{"compound": "LiCo2O4", "space_group": "C2/c", "method": "HSE06 hybrid DFT", "calculated minimum direct energy gap [eV]": 2.57}
{"compound": "C31H16BF13N2", "space_group": "P1", "method": "HSE06 hybrid DFT", "calculated minimum direct energy gap [eV]": 2.04, "calculated Eg (with SOC) [eV]": 2.04}
{"compound": "Yb2AsI", "space_group": "R-3m", "method": "HSE06 hybrid DFT", "calculated minimum direct energy gap [eV]": 1.21, "calculated Eg (with SOC) [eV]": 0.57, "calculated lowest direct bandgap including spin-orbit interaction [eV]": 0.72}
{"compound": "Ba2InO3I", "space_group": "P4/nmm", "method": "HSE06 hybrid DFT", "calculated minimum direct energy gap [eV]": 2.97, "calculated Eg (with SOC) [eV]": 2.61, "calculated lowest direct bandgap including spin-orbit interaction [eV]": 2.61}
{"compound": "potassium manganese titanium chloride (KMnTiCl6)", "space_group": "C2/c", "method": "HSE06 hybrid DFT", "calculated minimum direct energy gap [eV]": 2.72}
{"compound": "nalipoite (NaLi2PO4)", "method": "HSE06 hybrid DFT", "calculated minimum direct energy gap [eV]": 7.25, "calculated Eg (with SOC) [eV]": 7.24}
{"compound": "rubidium protactinium vanadium telluride (Rb3PaV2Te6)", "space_group": "C2/m", "method": "HSE06 hybrid DFT", "calculated minimum direct energy gap [eV]": 1.90}
{"compound": "C11H15N3O7", "space_group": "P-1", "method": "HSE06 hybrid DFT", "calculated minimum direct energy gap [eV]": 3.18, "calculated Eg (with SOC) [eV]": 3.12}
{"compound": "barium tungsten oxide (Ba3W2O9)", "space_group": "R-3c", "method": "HSE06 hybrid DFT", "calculated minimum direct energy gap [eV]": 5.08, "calculated Eg (with SOC) [eV]": 4.98, "calculated lowest direct bandgap including spin-orbit interaction [eV]": 5.03}
{"compound": "Rb2KInH6", "space_group": "Fm-3m", "method": "r2SCAN meta-GGA", "calculated minimum direct energy gap [eV]": 2.74}
{"compound": "PdNpBr6", "space_group": "C2/m", "method": "HSE06 hybrid DFT", "calculated minimum direct energy gap [eV]": 2.19}
{"compound": "Ti3GeO7", "space_group": "P2_1/m", "method": "GW (G0W0@r2SCAN)", "calculated minimum direct energy gap [eV]": 3.79, "quasi-particle pole strength at the valence band top": 0.75, "QP renormalization factor Z_CBM": 0.73, "calculated Eg (with SOC) [eV]": 3.38, "calculated lowest direct bandgap including spin-orbit interaction [eV]": 3.79}